Relaxed structures from a DFT study of NiCp adsorbed on Al-terminated Ni2Al3(10-11)

They can include metastable forms and reference structures, such as a clean host or a free molecule. Learned potentials proposed many of the starting structures, and made any amorphous part.

A slab (Al60C5H5Ni31), relaxed in rev-vdW-DF2 with the first 50 atoms held:
101
Lattice="11.7163 0 0 -5.5533 10.3166 0 0 0 25" pbc="T T F"
Al 5.361 1.13 6
Al 1.908 3.193 6
Al -1.546 5.256 6
Al 6.716 7.32 6
Al 3.262 9.383 6
Al 2.685 0.572 6.107
Al 8.154 1.882 6.054
Al -0.769 2.635 6.107
Al 4.7 3.946 6.054
Al 7.493 4.698 6.107
Al 1.246 6.009 6.054
Al 4.039 6.762 6.107
Al -2.208 8.072 6.054
Al 0.585 8.825 6.107
Al 6.055 10.136 6.054
Ni 9.837 0.777 7.418
Ni 6.383 2.841 7.418
Ni 2.929 4.904 7.418
Ni -0.524 6.967 7.418
Ni -3.978 9.031 7.418
Ni 7.162 0.221 7.528
Ni 3.708 2.284 7.528
Ni 0.254 4.348 7.528
Ni -3.2 6.411 7.528
Ni 5.063 8.474 7.528
Al 2.598 0.427 8.839
Al -0.856 2.49 8.839
Al 7.407 4.553 8.839
Al 3.953 6.617 8.839
Al 0.499 8.68 8.839
Al 5.391 1.179 8.892
Al 8.184 1.932 8.946
Al 1.937 3.243 8.892
Al 4.73 3.995 8.946
Al -1.517 5.306 8.892
Al 1.276 6.059 8.946
Al 6.746 7.369 8.892
Al -2.178 8.122 8.946
Al 3.292 9.433 8.892
Al 6.085 10.185 8.946
Ni 7.074 0.074 10.257
Ni 3.62 2.138 10.257
Ni 0.166 4.201 10.257
Ni -3.287 6.264 10.257
Ni 4.975 8.328 10.257
Ni 0.945 1.582 10.366
Ni 9.207 3.645 10.366
Ni 5.753 5.708 10.366
Ni 2.299 7.771 10.366
Ni -1.155 9.835 10.366
Al 8.099 1.795 11.639
Al 4.644 3.866 11.636
Al -2.251 7.985 11.637
Al 6.004 10.045 11.639
Al 2.61 0.441 11.705
Al -0.838 2.52 11.722
Al 7.414 4.571 11.706
Al 1.192 5.918 11.661
Al 3.97 6.641 11.714
Al 0.512 8.706 11.714
Al 5.41 1.222 11.765
Al 1.959 3.278 11.786
Al -1.496 5.343 11.784
Al 6.774 7.406 11.765
Al 3.314 9.47 11.768
Ni 0.83 1.392 13.176
Ni 9.095 3.455 13.178
Ni 2.979 4.994 13.243
Ni 5.658 5.52 13.192
Ni -0.469 7.053 13.245
Ni 2.192 7.592 13.211
Ni -1.275 9.663 13.192
Ni 9.879 0.846 13.275
Ni 6.413 2.926 13.265
Ni -3.917 9.097 13.266
Al 7.982 1.621 14.417
Al 4.509 3.684 14.416
Al -2.347 7.781 14.418
Al 5.907 9.86 14.418
Al 2.702 0.652 14.465
Al 5.341 1.111 14.468
Al -0.772 2.628 14.489
Al 1.847 3.205 14.507
Al 7.555 4.751 14.466
Al -1.507 5.209 14.504
Al 1.129 5.811 14.484
Al 4.08 6.801 14.477
Al 6.711 7.292 14.469
Al 0.601 8.88 14.476
Al 3.247 9.357 14.478
Ni 0.175 4.212 15.992
C 1.394 4.345 17.73
H 2.48 4.4 17.731
C -0.841 4.948 17.71
H -1.752 5.542 17.72
C 0.496 5.458 17.682
H 0.779 6.509 17.677
H 1.006 2.136 17.832
H 10.103 2.841 17.831
C 0.615 3.15 17.785
C -0.766 3.521 17.772

A slab (Al60C5H5Ni31), relaxed in rev-vdW-DF2 with the first 50 atoms held:
101
Lattice="11.7163 0 0 -5.5533 10.3166 0 0 0 25" pbc="T T F"
Al 5.361 1.13 6
Al 1.908 3.193 6
Al -1.546 5.256 6
Al 6.716 7.32 6
Al 3.262 9.383 6
Al 2.685 0.572 6.107
Al 8.154 1.882 6.054
Al -0.769 2.635 6.107
Al 4.7 3.946 6.054
Al 7.493 4.698 6.107
Al 1.246 6.009 6.054
Al 4.039 6.762 6.107
Al -2.208 8.072 6.054
Al 0.585 8.825 6.107
Al 6.055 10.136 6.054
Ni 9.837 0.777 7.418
Ni 6.383 2.841 7.418
Ni 2.929 4.904 7.418
Ni -0.524 6.967 7.418
Ni -3.978 9.031 7.418
Ni 7.162 0.221 7.528
Ni 3.708 2.284 7.528
Ni 0.254 4.348 7.528
Ni -3.2 6.411 7.528
Ni 5.063 8.474 7.528
Al 2.598 0.427 8.839
Al -0.856 2.49 8.839
Al 7.407 4.553 8.839
Al 3.953 6.617 8.839
Al 0.499 8.68 8.839
Al 5.391 1.179 8.892
Al 8.184 1.932 8.946
Al 1.937 3.243 8.892
Al 4.73 3.995 8.946
Al -1.517 5.306 8.892
Al 1.276 6.059 8.946
Al 6.746 7.369 8.892
Al -2.178 8.122 8.946
Al 3.292 9.433 8.892
Al 6.085 10.185 8.946
Ni 7.074 0.074 10.257
Ni 3.62 2.138 10.257
Ni 0.166 4.201 10.257
Ni -3.287 6.264 10.257
Ni 4.975 8.328 10.257
Ni 0.945 1.582 10.366
Ni 9.207 3.645 10.366
Ni 5.753 5.708 10.366
Ni 2.299 7.771 10.366
Ni -1.155 9.835 10.366
Al 8.118 1.8 11.63
Al 4.642 3.851 11.642
Al 1.194 5.947 11.647
Al -0.842 2.513 11.698
Al 1.955 3.305 11.748
Al 7.427 4.575 11.707
Al 6.784 7.426 11.696
Al -2.261 7.979 11.691
Al 0.501 8.696 11.722
Al 6.001 10.04 11.681
Al 2.637 0.477 11.751
Al 5.43 1.209 11.76
Al -1.485 5.348 11.777
Al 3.988 6.687 11.766
Al 3.305 9.477 11.801
Ni 5.64 5.506 13.13
Ni 0.86 1.431 13.178
Ni 9.085 3.462 13.187
Ni 2.206 7.585 13.212
Ni -3.921 9.105 13.164
Ni -1.272 9.659 13.226
Ni 9.924 0.883 13.255
Ni 6.445 2.903 13.254
Ni 2.981 5.009 13.27
Ni -0.518 7.091 13.325
Al 6.697 7.314 14.321
Al 5.277 1.146 14.442
Al 7.983 1.517 14.387
Al -0.707 2.778 14.426
Al 1.964 3.159 14.424
Al 4.582 3.726 14.448
Al 1.04 5.719 14.405
Al 0.698 8.948 14.444
Al 7.487 4.746 14.46
Al -1.667 5.318 14.465
Al 3.439 9.296 14.518
Al 4.078 6.72 14.624
Al 6.069 10.084 14.593
Al 2.622 0.513 14.657
Al -2.38 7.974 14.68
Ni 5.295 8.373 15.868
C -3.526 10.073 16.497
C -2.873 8.697 16.68
C -5.037 9.819 16.776
H -1.851 8.674 17.089
H -0.012 0.325 17.276
H 2.393 0.469 17.262
C -3.848 7.862 17.329
C 6.623 8.485 17.421
H -3.64 6.859 17.71
H 5.838 8.136 18.105

A slab (Al60C5H5Ni31), relaxed in rev-vdW-DF2 with the first 50 atoms held:
101
Lattice="11.7163 0 0 -5.5533 10.3166 0 0 0 25" pbc="T T F"
Al 5.361 1.13 6
Al 1.908 3.193 6
Al -1.546 5.256 6
Al 6.716 7.32 6
Al 3.262 9.383 6
Al 2.685 0.572 6.107
Al 8.154 1.882 6.054
Al -0.769 2.635 6.107
Al 4.7 3.946 6.054
Al 7.493 4.698 6.107
Al 1.246 6.009 6.054
Al 4.039 6.762 6.107
Al -2.208 8.072 6.054
Al 0.585 8.825 6.107
Al 6.055 10.136 6.054
Ni 9.837 0.777 7.418
Ni 6.383 2.841 7.418
Ni 2.929 4.904 7.418
Ni -0.524 6.967 7.418
Ni -3.978 9.031 7.418
Ni 7.162 0.221 7.528
Ni 3.708 2.284 7.528
Ni 0.254 4.348 7.528
Ni -3.2 6.411 7.528
Ni 5.063 8.474 7.528
Al 2.598 0.427 8.839
Al -0.856 2.49 8.839
Al 7.407 4.553 8.839
Al 3.953 6.617 8.839
Al 0.499 8.68 8.839
Al 5.391 1.179 8.892
Al 8.184 1.932 8.946
Al 1.937 3.243 8.892
Al 4.73 3.995 8.946
Al -1.517 5.306 8.892
Al 1.276 6.059 8.946
Al 6.746 7.369 8.892
Al -2.178 8.122 8.946
Al 3.292 9.433 8.892
Al 6.085 10.185 8.946
Ni 7.074 0.074 10.257
Ni 3.62 2.138 10.257
Ni 0.166 4.201 10.257
Ni -3.287 6.264 10.257
Ni 4.975 8.328 10.257
Ni 0.945 1.582 10.366
Ni 9.207 3.645 10.366
Ni 5.753 5.708 10.366
Ni 2.299 7.771 10.366
Ni -1.155 9.835 10.366
Al 4.649 3.869 11.633
Al 6.012 10.054 11.633
Al 2.603 0.443 11.703
Al 8.101 1.793 11.656
Al -0.838 2.512 11.722
Al 7.417 4.58 11.722
Al 1.189 5.913 11.666
Al 3.964 6.629 11.703
Al -2.265 7.976 11.667
Al 0.519 8.713 11.724
Al 5.407 1.234 11.76
Al 1.964 3.276 11.776
Al -1.493 5.346 11.764
Al 6.762 7.409 11.775
Al 3.332 9.472 11.759
Ni 0.827 1.379 13.202
Ni 9.101 3.467 13.2
Ni 5.631 5.509 13.202
Ni -0.484 7.034 13.213
Ni 2.209 7.609 13.153
Ni -1.255 9.678 13.152
Ni 9.882 0.854 13.27
Ni 6.43 2.916 13.27
Ni 2.971 5 13.291
Ni -3.913 9.113 13.292
Al 2.762 0.698 14.437
Al 4.489 3.6 14.39
Al 4.114 6.889 14.437
Al 5.852 9.786 14.39
Al 5.42 1.054 14.454
Al 8.029 1.672 14.467
Al -0.747 2.668 14.493
Al 1.813 3.224 14.478
Al 7.511 4.731 14.494
Al -1.564 5.232 14.47
Al 1.136 5.846 14.496
Al 6.789 7.25 14.478
Al -2.296 7.901 14.499
Al 0.555 8.773 14.535
Al 3.168 9.399 14.453
Ni -0.533 6.952 15.868
H 0.832 9.017 17.445
C 0.746 6.766 17.544
C 0.236 8.106 17.467
H 1.797 6.486 17.557
C -1.194 8.036 17.561
H -1.872 8.887 17.578
C -0.367 5.879 17.696
C -1.56 6.66 17.706
H -0.31 4.796 17.777
H -2.574 6.277 17.793

A slab (Al60C5H5Ni31), relaxed in rev-vdW-DF2 with the first 50 atoms held:
101
Lattice="11.7163 0 0 -5.5533 10.3166 0 0 0 25" pbc="T T F"
Al 5.361 1.13 6
Al 1.908 3.193 6
Al -1.546 5.256 6
Al 6.716 7.32 6
Al 3.262 9.383 6
Al 2.685 0.572 6.107
Al 8.154 1.882 6.054
Al -0.769 2.635 6.107
Al 4.7 3.946 6.054
Al 7.493 4.698 6.107
Al 1.246 6.009 6.054
Al 4.039 6.762 6.107
Al -2.208 8.072 6.054
Al 0.585 8.825 6.107
Al 6.055 10.136 6.054
Ni 9.837 0.777 7.418
Ni 6.383 2.841 7.418
Ni 2.929 4.904 7.418
Ni -0.524 6.967 7.418
Ni -3.978 9.031 7.418
Ni 7.162 0.221 7.528
Ni 3.708 2.284 7.528
Ni 0.254 4.348 7.528
Ni -3.2 6.411 7.528
Ni 5.063 8.474 7.528
Al 2.598 0.427 8.839
Al -0.856 2.49 8.839
Al 7.407 4.553 8.839
Al 3.953 6.617 8.839
Al 0.499 8.68 8.839
Al 5.391 1.179 8.892
Al 8.184 1.932 8.946
Al 1.937 3.243 8.892
Al 4.73 3.995 8.946
Al -1.517 5.306 8.892
Al 1.276 6.059 8.946
Al 6.746 7.369 8.892
Al -2.178 8.122 8.946
Al 3.292 9.433 8.892
Al 6.085 10.185 8.946
Ni 7.074 0.074 10.257
Ni 3.62 2.138 10.257
Ni 0.166 4.201 10.257
Ni -3.287 6.264 10.257
Ni 4.975 8.328 10.257
Ni 0.945 1.582 10.366
Ni 9.207 3.645 10.366
Ni 5.753 5.708 10.366
Ni 2.299 7.771 10.366
Ni -1.155 9.835 10.366
Al 4.653 3.854 11.624
Al 1.196 5.925 11.642
Al 6.013 10.059 11.647
Al 2.599 0.449 11.719
Al 8.101 1.762 11.692
Al -0.82 2.518 11.748
Al 7.405 4.558 11.674
Al 3.952 6.631 11.675
Al -2.274 7.987 11.666
Al 0.527 8.73 11.731
Al 3.343 9.469 11.748
Al 5.402 1.221 11.753
Al 1.974 3.282 11.76
Al -1.497 5.356 11.764
Al 6.756 7.397 11.846
Ni 9.117 3.483 13.11
Ni 5.616 5.525 13.146
Ni 6.439 2.879 13.241
Ni 3.004 5.004 13.232
Ni -0.457 7.05 13.218
Ni 2.2 7.599 13.185
Ni -1.264 9.646 13.202
Ni 9.865 0.87 13.269
Ni 0.82 1.399 13.262
Ni -3.925 9.125 13.27
Al 5.484 1.04 14.442
Al 1.856 3.225 14.443
Al 4.519 3.604 14.365
Al 7.453 4.684 14.376
Al 1.117 5.761 14.417
Al 4.129 6.912 14.404
Al 3.12 9.473 14.415
Al 5.842 9.793 14.394
Al 2.762 0.675 14.46
Al -1.503 5.211 14.491
Al -2.332 7.821 14.478
Al 0.566 8.778 14.535
Al -0.807 2.614 14.619
Al 6.784 7.242 14.643
Al 8.121 1.867 14.684
Ni -3.168 6.007 15.863
C -1.549 3.153 16.49
C 8.792 2.484 16.642
C -1.817 4.646 16.812
H 8.78 1.475 17.082
H -0.826 2.766 17.234
C 7.93 3.453 17.276
H -0.997 5.192 17.292
C 8.563 4.688 17.428
H 6.918 3.238 17.629
H 8.184 5.469 18.099
